Calculated properties

According to DFT-r2SCAN, a monoclinic BaWN3(0 0 1) slab (space group C2/m, no. 12) (slab thickness = 12.4 Å) has an electron affinity (EA) of 1.87 eV.

According to DFT-PBEsol, In_Al (site 2 of 3) in monoclinic RuCo2Ni3Al6 (space group P2/m, no. 10) (doped with 8.33% indium) (remark: doubtful) has a total spin magnetic moment of the cell of 1.433 Bohr magnetons.

At the DFT-r2SCAN level, a rhombohedral Ba4N2HBr(11-20) slab (space group R-3m, no. 166) (slab thickness = 4.0 Å) shows an electron affinity (EA) of 0.92 eV.

According to DFT-r2SCAN, Sb substituting for Cr (site 2 of 2) in Cr2MoVO6 (space group R3) (1 in 8) has an electronic density of states near the Fermi level (within about 0.4 eV) of 0.207 states/eV per atom, a spin polarization near E_F of -97.95 %, a total spin magnetic moment of the cell of 1 Bohr magnetons and a max. atomic spin moment m_s of 2.580 Bohr magnetons.

At the r²SCAN+SOC level, Tl substituting for In (2-fold site) in IrIn3 (space group P42/mnm) (1 in 24) (remark: doubtful: it includes the strain energy of another functional's geometry) shows a substitutional energy of 0.53 eV.

At the optB88-vdW level, the (100) surface of Hf3P (space group I-4) (10.6 Å film) shows an electronic density of states near the Fermi level (within about 0.2 eV) of 0.847 states/eV per atom.

According to optB88-vdW, the (001) surface of Ru5AuGa6 (space group Immm) (19.1 Å film) has a work function Φ of 4.79 eV.

According to DFT-PBEsol, tetragonal TiNbAl2 (space group P4/mmm, no. 123) has an electronic density of states near the Fermi level (within about 0.4 eV) of 0.617 states/eV per atom.

According to mBJ, Rb2Al2As2O (space group P-1) has a calculated bandgap energy of 2.69 eV.

According to DFT-r2SCAN, the (110) surface of Nb8Ni (space group I4/mmm) (13.5 Å film) has an electronic density of states near the Fermi level (within about 0.2 eV) of 1.125 states/eV per atom.

At the r²SCAN+SOC level, Zn_Cu in tetragonal Ca2AuCu (space group P4/mmm, no. 123) (1 out of 8) shows an electronic density of states near the Fermi level (within about 0.4 eV) of 0.594 states/eV per atom.

According to DFT-HSE06, a neutral Al vacancy in YAlGe (space group I4/mmm) (30-atom cell, from the pure elements) (remark: doubtful: it includes the strain energy of another functional's geometry) has a defect formation enthalpy ΔH_f of 0.28 eV.

At the r²SCAN+SOC level, monoclinic Pt3Au2Cu4 (space group C2/m, no. 12) shows an electronic density of states near the Fermi level (within about 0.4 eV) of 0.457 states/eV per atom.

According to AM05, a (001) slab of SrCa4Au2 (thickness: approx. 8 Å, indexing: ordered cell, substitution: Ba for outermost Ca) has an electronic density of states near the Fermi level (within about 0.2 eV) of 0.662 states/eV per atom.

According to DFT-PBEsol, rhombohedral Ti4Ru3 (space group R-3, no. 148) (remark: doubtful: the average over energy may be far from the value at the Fermi level itself, and can even change the other way) has an electronic density of states near the Fermi level (within about 0.4 eV) of 0.684 states/eV per atom.

According to DFT-r2SCAN, Cs_i[0] in tetragonal Cs2SnCl4Br2 (space group I4/mmm, no. 139) (36-atom simulation cell) (remark: doubtful: the moment doesn't fit the electron count, so bands are partly filled on this k-mesh) has a total spin magnetic moment of the cell of 0.750 Bohr magnetons and a max. atomic spin moment m_s of 0.101 Bohr magnetons.